low quartz (SiO2), Al–Al complex (Al_Si–Al_Si), charge -1, spin 1/2, about C1 symmetry, nucleus: O with 1 Si at 1.58 Å and 1 Al at 1.70 Å, 2.73 Å from the atom with the most spin by HSE06 hybrid DFT -> smallest-magnitude principal value of the ¹⁷O hyperfine tensor 5.60 MHz, intermediate-magnitude principal value of the ¹⁷O hyperfine tensor 5.67 MHz, ¹⁷O principal hyperfine coupling constant (largest in magnitude) -19.9 MHz, core contribution to the ¹⁷O Fermi contact term 6.93 MHz
baddeleyite-type HfO2, vacancy–F complex (V_O–F_O), charge -2, spin 1/2, on the O site with 4 Hf at a mean 2.20 Å and the O site with 3 Hf at a mean 2.08 Å, about C1 symmetry, nucleus: O with 3 Hf at 2.02 to 2.11 Å, 3.63 Å from the atom with the most spin by HSE06 hybrid DFT -> smallest-magnitude principal value of the ¹⁷O hyperfine tensor -5.45 MHz, intermediate-magnitude principal value of the ¹⁷O hyperfine tensor -5.48 MHz, ¹⁷O principal hyperfine coupling constant (largest in magnitude) -11.3 MHz, core contribution to the ¹⁷O Fermi contact term 1.13 MHz